Simulation summary

Crystal; Symmetry; Theory; Volume [Å³ per atom]
C3I10Y8; C2/m; r2SCAN+rVV10; 30